Calculated properties

trigonal AuCu$_5$I$_6$ (No. 156), +1% biaxial strain parallel to (11-20) by PBEsol → a 4.266 Å, c lattice constant 21.43 Å, volumetric mass density 6.342 g/cm3, average nearest-neighbor distance 2.602 Å, min. Cu–1NN distance 2.582 Å, longest Cu bond length in the first coordination shell 2.608 Å
2H-WSe$_2$ by PBE+D3(BJ) → a 3.281 Å, c lattice constant 12.79 Å, volumetric mass density 9.522 g/cm3, average nearest-neighbor distance 2.536 Å, min. W–1NN distance 2.536 Å, longest W bond length in the first coordination shell 2.536 Å; vs expt.: a = 3.28, c = 12.98 Å (hexagonal), density 9.2 g/cm³
Cd5Zn5S2Te8 (Cm) by PBEsol → a 35.62 Å, lattice parameter b 4.340 Å, c lattice constant 7.526 Å, volumetric mass density 5.647 g/cm3, average nearest-neighbor distance 2.599 Å, β (conventional cell) 93.94 degrees
trigonal ordered MgS$_{0.875}$Se$_{0.125}$ (No. 156), uniaxially strained by -1% along [1-100] by PBE → a 4.031 Å, c lattice constant 26.45 Å, volumetric mass density 2.205 g/cm3, average nearest-neighbor distance 2.470 Å, min. Mg–1NN distance 2.460 Å, longest Mg bond length in the first coordination shell 2.593 Å
rhombohedral CdZn$_4$S$_4$Se (No. 160), +0.75% biaxial strain parallel to (0001) by PBEsol → a 3.916 Å, c lattice constant 47.71 Å, volumetric mass density 4.570 g/cm3, average nearest-neighbor distance 2.354 Å, min. S–1NN distance 2.314 Å, longest S bond length in the first coordination shell 2.516 Å
monoclinic YInGa$_4$N$_6$ (No. 8) by PBE → a 5.862 Å, lattice parameter b 10.18 Å, c lattice constant 5.354 Å, volumetric mass density 5.889 g/cm3, average nearest-neighbor distance 2.011 Å, β (conventional cell) 90.07 degrees
scheelite-type NaLaW$_2$O$_8$ (No. 82), uniaxially strained by +1% along [001] by PBE → a 5.407 Å, c lattice constant 11.85 Å, volumetric mass density 6.301 g/cm3, average nearest-neighbor distance 1.929 Å, min. Na–1NN distance 2.574 Å, longest Na bond length in the first coordination shell 2.619 Å
orthorhombic CoCuSb$_6$ (No. 31) by PBE+D3(BJ) → a 4.018 Å, lattice parameter b 8.235 Å, c lattice constant 10.88 Å, volumetric mass density 7.866 g/cm3, average nearest-neighbor distance 2.625 Å, min. Co–1NN distance 2.603 Å
orthorhombic InScAl$_2$N$_4$ (No. 25) by PBE → a 3.460 Å, lattice parameter b 4.527 Å, c lattice constant 6.196 Å, volumetric mass density 4.615 g/cm3, average nearest-neighbor distance 1.977 Å
monoclinic LaYO$_3$ (No. 8), +2% biaxial strain parallel to (001) by LDA → a 14.67 Å, lattice parameter b 3.612 Å, c lattice constant 8.687 Å, volumetric mass density 6.105 g/cm3, average nearest-neighbor distance 2.266 Å, min. O–1NN distance 2.198 Å
trigonal WMoSi$_2$C$_4$ (No. 156), P3m1 site ordering, fraction of unlike pairs = 40% by PBEsol → a 3.090 Å, c lattice constant 11.15 Å, volumetric mass density 6.917 g/cm3, average nearest-neighbor distance 1.927 Å
hexagonal Gd$_3$Cu$_8$In (No. 194) by PBE+U → a 5.284 Å, c lattice constant 17.45 Å
tetragonal AuSbS$_2$ (No. 99), uniaxially strained by +1.2% along [110] by PBE+D3(BJ) → a 4.906 Å, c lattice constant 3.591 Å, volumetric mass density 7.355 g/cm3, average nearest-neighbor distance 2.520 Å, min. Sb–1NN distance 2.698 Å, longest Sb bond length in the first coordination shell 2.698 Å
trigonal Cu$_2$FeOF$_5$ (No. 144) by PBE+U → a 5.087 Å, c lattice constant 13.90 Å
Na3LiS4 (P-3m1), -1.2% biaxial strain in the (0001) plane by LDA → a 4.242 Å, c lattice constant 9.647 Å, volumetric mass density 2.255 g/cm3, average nearest-neighbor distance 2.452 Å, min. Na–1NN distance 2.676 Å, longest Na bond length in the first coordination shell 2.835 Å
orthorhombic TaVO$_5$ (No. 31), +0.8% biaxial strain parallel to (010) by PBE → a 3.786 Å, lattice parameter b 3.949 Å, c lattice constant 12.58 Å, volumetric mass density 5.508 g/cm3, average nearest-neighbor distance 1.796 Å, min. O–1NN distance 1.602 Å
monoclinic SrLa$_2$SnO$_6$ (No. 14) by PBEsol → a 9.157 Å, lattice parameter b 5.640 Å, c lattice constant 5.993 Å, volumetric mass density 6.226 g/cm3, average nearest-neighbor distance 2.175 Å, β (conventional cell) 91.24 degrees
orthorhombic NaLaRu$_2$O$_6$ (No. 38), +2% biaxial strain parallel to (001) by PBE → a 7.553 Å, lattice parameter b 3.296 Å, c lattice constant 9.798 Å, volumetric mass density 6.263 g/cm3, average nearest-neighbor distance 2.102 Å, min. O–1NN distance 1.884 Å
HfZr2TaMo2 (Imm2), -3% biaxial strain in the (001) plane by PBEsol → a 5.071 Å, lattice parameter b 5.560 Å, c lattice constant 7.875 Å, volumetric mass density 10.98 g/cm3, average nearest-neighbor distance 2.771 Å, min. Zr–1NN distance 2.721 Å
Ga2AlP2N (P3m1), -0.5% biaxial strain in the (11-20) plane by PBEsol → a 3.633 Å, c lattice constant 8.861 Å, volumetric mass density 3.955 g/cm3, average nearest-neighbor distance 2.127 Å, min. N–1NN distance 1.880 Å, longest N bond length in the first coordination shell 1.880 Å
rhombohedral ordered CoGe$_{0.125}$Si$_{0.875}$ (No. 146) by PBE → a 6.293 Å, c lattice constant 15.48 Å, volumetric mass density 6.951 g/cm3, average nearest-neighbor distance 2.319 Å
Ag14Fe2O9 (P-3) by PBE+U → a 7.348 Å, c lattice constant 8.089 Å
monoclinic ordered PtS$_{0.5}$Se$_{1.5}$ (No. 8), -0.8% biaxial strain parallel to (100) by PBE+D3(BJ) → a 11.60 Å, lattice parameter b 3.693 Å, c lattice constant 6.397 Å, volumetric mass density 9.573 g/cm3, average nearest-neighbor distance 2.463 Å, min. S–1NN distance 2.410 Å
trigonal W$_2$Mo$_2$S$_3$Se$_5$ (No. 156), -0.75% biaxial strain parallel to (0001) by PBE+D3(BJ) → a 3.204 Å, c lattice constant 25.04 Å, volumetric mass density 7.836 g/cm3, average nearest-neighbor distance 2.464 Å, min. Mo–1NN distance 2.403 Å, longest Mo bond length in the first coordination shell 2.521 Å